Simulation summary

formula & space group & system & functional & remark & result \\
\hline
non-crystalline In–Ga–Zn oxide with [In]:[Ga]:[Zn] = 3:1:2 & - & Ga atom (bonded to 5 O; to 4 O without the defect; 2.88 Å from the defect) at interstitial H (charge -1; as a hydroxyl; nearest metals Zn at 2.4 Å, Zn at 2.5 Å, Ga at 2.9 Å, Ga at 3.2 Å and In at 3.3 Å) & r2SCAN meta-GGA & such values missed their lab check; a learned potential made the glass; it may ionize in a larger cell; metals trap two of the electrons, and in HSE06 such forms are almost never as stable as charge +1; includes a lasting rearrangement of the glass & gallium-71 quadrupolar coupling C_Q 5.2 MHz; quadrupole asymmetry parameter η 0.12 \\
TaN & P-62m & Co on Ta's site, the lowest of the inequivalent sites & r2SCAN meta-GGA & not checked against measurements; may not be converged with the cell's size & solution energy of Co relative to bulk Co and bulk Ta 2.99 eV \\
bare Mo(110) & - & C atom (in CH3Si; bonded to 3 H and Si) of reacted SiMeCl3 (split into CH3Si (on Mo) and 3 × Cl (on Mo)), coverage 0.89 per nm² & r2SCAN on r2SCAN+rVV10 geometries & other products may be lower & ground-state Bader charge of C -0.77 e; atoms-in-molecules (AIM) charge on C with the core vacancy present and its charge counted -1.39 e; number of electrons gained by the adsorbate on core-hole formation from Bader analysis, which overestimates the charge transfer 0.86 \\
α-cristobalite SiO2(101) with 4.9 single silanols per nm² & - & reaction O-InEt2* + H2O → O-InEt(OH)* + C2H6 (co-reactant's ligand exchange; following O-H* + InEt3 → O-InEt2* + C2H6; the grafted In is bonded to one O and one OH of the surface), 1.63 nm² cell & HSE06-D3(BJ)//r2SCAN+rVV10 with a ωB97M-V cluster correction & not checked against measurements; includes a rearrangement of the surface & adsorption energy E_ads of the reactant (negative = exothermic) -0.75 eV \\
Zr_Al point defect close to the interface of amorphous ZrO2 on amorphous Al2O3 & - & 5.0 Å into the amorphous Al2O3 from interface 1, at a site bonded to 5 O, Fermi level at the VBM of amorphous ZrO2, against hcp Zr and fcc Al & r2SCAN meta-GGA & one site in one model; not checked against measurements & formation energy for a defect charge of +1 -3.65 eV \\
bare hexagonal La2O3(0001) & - & ordered monolayer of the carboxylic acid C13H26O2 (R-COOH → RCOO* + H*, R = dodecyl, H* on a surface anion), 3.74 molecules per nm², 2 per cell & BEEF-vdW on rev-vdW-DF2 geometries & not checked against measurements; includes a rearrangement of the surface & energy of reaction per attached molecule starting from the unfunctionalised substrate and the gas (negative if downhill) -2.27 eV \\
NbN (niobium mononitride) & Fm-3m, cubic & [100] compression with full transverse and shear relaxation & r2SCAN meta-GGA & in r2SCAN the structure is unstable, or nearly so, even before it's strained & transverse strain ε_⊥ orthogonal to [010] and the load under an applied compressive strain of 23% 11.4 %; transverse strain ε_⊥ orthogonal to [010] and the load under an applied compressive strain of 23.5% 12.2 %; transverse strain ε_⊥ orthogonal to [010] and the load under an applied compressive strain of 24% 13.5 %; transverse strain ε_⊥ orthogonal to [010] and the load under an applied compressive strain of 24.9% 15.6 %; transverse strain ε_⊥ orthogonal to [010] and the load under an applied compressive strain of 26% 18.0 %; transverse strain ε_⊥ orthogonal to [010] and the load under an applied compressive strain of 26.5% 20.1 % \\
BiSbTe3 & P2/m, monoclinic & F_i, chemically ordered alloy & DD-RSH-CAM & - & nearest-neighbour F–Sb distance, charge state +1 2.06 Å; nearest-neighbour F–Bi distance, charge state -1 2.46 Å \\
Ti–O bond cleavage in Ti(OH)3-OTi(OH)3 (a cluster model of TiO2) by OH⁻ in aqueous solution & - & reactants plus 2 explicit H2O, etchant conc. 1 M, hydrolysis route & ωB97M-V/C-PCM//B3LYP-D4 & this method missed its lab check; the change with temperature is unreliable; the metal has fewer neighbors than in many solids, so may react far more easily than its film; the metal may hold too few waters; ωB97M-V's barriers on metals are below measured ones; forms with a further bridge, which can be much lower, were left out & log10 of the Eyring rate constant per bond (s⁻¹) at 80 °C and 1 M etchant 7.0 \\
Si(110), with one H on each top Si atom & - & surface Si atom (bonded to H and 3 Si; 2.0 Å below the adsorbate-free surface's top heavy atom) beside reacted Cl2 (split into 2 × Cl (on Si)), coverage 0.80 per nm² & r2SCAN ΔSCF on r2SCAN+rVV10 geometries & other products may be lower & Si 2p3/2 core-level binding energy (CLBE, from the surface's pre-adsorption vacuum level, aligned to one measured peak) 104.06 eV; Si 2p3/2 binding energy shift relative to the substrate peak 0.17 eV; Si 2p3/2 initial-state shift vs. the substrate line -0.01 eV; final-state component of the Si 2p3/2 CLS (referenced to the substrate line) 0.18 eV \\
non-crystalline In–Ga–Zn oxide with [In]:[Ga]:[Zn] = 2:1:3 & - & O atom (bonded to 2 In and 1 Zn at 2.06 to 2.17 Å), quenched, defect-free, sample ID 7 & LAK on r2SCAN geometries & such values missed their lab check; a learned potential made the glass & C_Q(¹⁷O) -1.99 MHz \\
amorphous In-Zn oxide (In:Zn = 1:3) & - & O atom (bonded to 4 Zn; 3.26 Å from the defect) (the higher in coupling of 2 such) at an O vacancy with one H 3.5 Å away (charge -1; as H on metal; the missing O was bonded to 1 In and 3 Zn; the metals nearest to the vacant site are Zn at 1.5 Å, Zn at 2.0 Å, Zn at 2.1 Å, In at 2.1 Å and In at 3.5 Å) & r2SCAN meta-GGA & such values missed their lab check; a learned potential made the glass; it may ionize in a larger cell; metals trap two of the electrons, and in HSE06 such forms are almost never as stable as charge +1 & C_Q(¹⁷O) 1.76 MHz; quadrupole asymmetry parameter η 0.40 \\
polar orthorhombic (Pca21) ZrO2 with Eu on 12.5% of the cation sites and compensating vacancies on 3.12% of the O sites & - & stress-free, one quasi-random Zr28Eu4O62 cell & DFT-LDA & not checked against measurements; a more distorted form of the stress-free polar phase is lower & Hill bulk modulus, B_H 205 GPa; Hill-averaged shear modulus 82 GPa \\
NbAl3 (niobium trialuminide) & I4/mmm, tetragonal & vanadium on the Al site, energetically preferred site among the inequivalent ones & r2SCAN meta-GGA & not checked against measurements & solution energy of V relative to bulk V and bulk Al 1.22 eV \\
V_O + H near the interface of a-La2O3 on a-SiO2 & - & 0.5 Å from interface 1 on the amorphous La2O3 side & HISS & one site in one model; the defect moves or rebonds away from this site; a lower state of another sort isn't counted; a lower structure may be missing; the passivant doesn't stay bonded at the defect; includes a wider rearrangement of the stack; an unsure charge correction; not checked against measurements & binding energy with respect to atomic H (positive = exothermic binding), q = +2 → +2 4.07 eV \\
pristine Au(111) & - & ordered monolayer of the phosphonic acid C7H9O3P (R-PO(OH)2 → RPO3H* + ½ H2, R = benzyl), molecules packed at 3.92 per nm², 2 to a cell & rev-vdW-DF2 & this kind of calculation missed its lab check; without the herringbone reconstruction & SAM thickness (uncoated surface's top atom to molecules' top atom, H atoms excluded) 7.7 Å \\
InP (indium(III) phosphide) & - & P_In, charge +1, spin 1/2, about C3v symmetry, nucleus: In with 4 P at 2.56 Å, 6.46 Å from the atom with the most spin, mean of 3 alike & HSE06 hybrid DFT & its structure isn't quite that of the measured centre; the isotropic part lacks core polarization & principal ¹¹⁵In hyperfine coupling constant of smallest magnitude 39.5 MHz; A(¹¹⁵In) principal value (second largest in magnitude) 39.8 MHz; principal ¹¹⁵In hyperfine coupling constant of largest magnitude 46.8 MHz \\
Ta at the Σ9 (111)/(-1-15)[1-10] asymmetric tilt grain boundary in fcc Cu & - & substituting for Cu 3.2 Å from the boundary plane, one solute atom per 1.00 nm² & r2SCAN meta-GGA & this method missed its lab check & segregation energy relative to a substitutional site in bulk Cu (negative = favorable segregation) -0.33 eV \\
AlN (aluminum nitride) & - & (Mg_Al + Mg_Al) complex, charge 0, spin 1, about Cs symmetry, nucleus: Al with 4 N at 1.87 to 1.91 Å, 2.93 Å from the atom with the most spin & HSE06 hybrid DFT & the isotropic part lacks core polarization & isotropic hyperfine parameter a for ²⁷Al -11.1 MHz; ²⁷Al dipolar hyperfine coupling b (A_∥ = a_iso + 2b) 0.54 MHz \\
amorphous Ga-Zn-O with Ga:Zn = 1:2 & - & Ga atom (bonded to 4 O at 1.82 to 1.86 Å) (the lower in coupling of 2 such), quenched, defect-free, sample ID 3 & r2SCAN with semicore states & such values missed their lab check; a learned potential made the glass & gallium-71 quadrupolar coupling C_Q -9.3 MHz \\
Ge(100)-2×1 surface saturated with H–Ge–Ge–OH dimers, all oriented the same way within a row & - & Si atom (in C4H12NSi; bonded to 2 H and N, and to O of the surface) of the adsorbed product of the step O-H* + SiH2(NEt2)2 → O-SiH2(NEt2)* + HNEt2, at a coverage of 0.78/nm² & HSE06 ΔSCF on r2SCAN+rVV10 geometries & not checked against measurements; the product may have lower forms & Si 2p3/2 core-level binding-energy shift relative to Si bonded to 2 H and 2 N in gaseous SiH2(NEt2)2 -0.25 eV \\
wurtzite-type Al0.67Sc0.33N(0001) capacitor with Ti-terminated TiN(111) electrodes at zero bias & - & 8 cation planes thick, ordered alloy with zigzag chains of the rarer cation, rock-salt TiN strained to fit the film, abrupt single-domain model, with 1/3 H added for each outermost cation at its top interface, polarized away from the top interface & LDA on r2SCAN+rVV10 geometries & not checked against measurements; the electrode is strained by up to 5.6% & normal component of the electric field within the film (negative if directed against the polarisation) 5.2 MV/cm \\
aminated monoclinic HfO2(001) with 3.8 × 10¹⁴ cm⁻² bridging NH2 and 3.8 × 10¹⁴ cm⁻² bridging OH & - & surface O atom (bonded to 2 Hf, and to Mo of the adsorbate; accepting an H bond from O; 0.3 Å below the adsorbate-free surface's top heavy atom) beside the adsorbed product of the step N-H* + MoO2Cl2 → N-MoO2Cl* + HCl, at a coverage of 0.95/nm² & HSE06 ΔSCF on r2SCAN+rVV10 geometries & its lab check passed, but had no case like this; the surface is metastable, as it has a lower form; the product may have lower forms & O 1s core-level binding energy (CLBE, from the surface's pre-adsorption vacuum level, aligned to one measured peak) 534.85 eV; O 1s binding energy shift relative to the substrate peak 0.16 eV \\
bare Ru(0001) & - & band of the antisymmetric C-H stretch of CH3 bonded to Al and Ru (one mode per cell) at the reacting site after the step AlMe3 → AlMe2* + Me*, 1.0 nm² cell & r2SCAN+rVV10 & the product may have lower forms & d_avg of the bonds involved in the stretching mode 1.100 Å; longitudinal Cartesian force constant between the bonded atoms 28.8 eV/Å² \\